First-principles data

film of RuB2 on Ge(111); r2SCAN with HSE06 band edges (remark: this method failed its lab check); Schottky barrier height for electrons 0.67 eV; Schottky barrier height for holes -0.01 eV
film of Mg2Y on β-Ga2O3(001); r2SCAN with HSE06 band edges (remark: this method failed its lab check); Schottky barrier height for electrons -0.15 eV; Schottky barrier height for holes 4.34 eV
diamond-structured C(111) with a Ni(111) overlayer; r2SCAN+rVV10 with HSE06 band edges; Schottky barrier height for electrons 3.91 eV [experimental value: Ni on C (diamond): Schottky barrier for electrons = 4.3 eV (film, (111) face, P-doped, oxygen-terminated surface, approximate, same for other metals)]
MoP(10-11)/SiO2(101) [P4_12_12] interface; r2SCAN+rVV10 with HSE06 band edges (remark: this method failed a lab check: a barrier's change between two metals on one substrate); Schottky barrier height for electrons 3.62 eV; Schottky barrier height for holes 3.93 eV
film of AuCu3 on 6H-SiC(0001); r2SCAN with HSE06 band edges (remark: this method failed its lab check); Schottky barrier height for electrons 1.34 eV; Schottky barrier height for holes 1.57 eV
ErSb(100)/Ag2SiS3(001) interface; r2SCAN+rVV10 with HSE06 band edges (remark: this method failed a lab check: a barrier's change between two metals on one substrate; 4f levels left out); Schottky barrier height for electrons 0.84 eV; Schottky barrier height for holes 1.66 eV
Pt2Si(112)/Ga2AsP(100) [zincblende (110)] interface; r2SCAN+rVV10 with HSE06 band edges (remark: this method failed a lab check: a barrier's change between two metals on one substrate); Schottky barrier height for electrons 0.97 eV; Schottky barrier height for holes 0.79 eV
amorphous Ca0.7Y0.3O0.84N0.21 on GaN; r2SCAN with hybrid band edges (remark: a learned potential made the glass; this method failed a lab check: barrier for electrons); electron barrier height 0.427 eV
Ta2Si on Si(111), with segregated Sb; r2SCAN with HSE06 band edges (remark: this method failed its lab check); Schottky barrier height for electrons 0.41 eV; Schottky barrier height for holes 0.71 eV
monolayer GaSe on Al(111); r2SCAN+rVV10 with HSE06 band edges (remark: this method failed a lab check: a barrier's change between two contacts, against spectra); Schottky barrier height for electrons 0.755 eV; Schottky barrier height for holes 2.233 eV
TiGa3(001)/BeO(10-10) interface; r2SCAN+rVV10 with HSE06 band edges (remark: this method failed a lab check: a barrier's change between two metals on one substrate); Schottky barrier height for electrons 4.77 eV; Schottky barrier height for holes 4.83 eV
Ti3Se4(10-10)/Si2N2O(110) interface; r2SCAN+rVV10 with HSE06 band edges (remark: this method failed a lab check: a barrier's change between two metals on one substrate); Schottky barrier height for electrons 3.81 eV; Schottky barrier height for holes 2.84 eV